Crystal & Case & Theory & Remark & +1/-1 CTL referenced to the 4H-SiC VBM [eV] & E_C − E(+1/-1) for 4H-SiC [eV] & E(+1/-1) − E_V, with E_V of amorphous SiO2 [eV] & Energy from the +1/-1 transition level up to the amorphous SiO2 CBM [eV] \\
\hline
interstitial H near the interface of nitrided SiO2 on 4H-SiC(11-20) & 3.8 Å into the 4H-SiC from interface 2, bonded to 1 C + 1 Si at charge +1, bonded to 3 Si at charge -1 & HSE06 & one site in one model; this method missed its lab check & 1.81 & 1.33 & 4.40 & 3.07 \\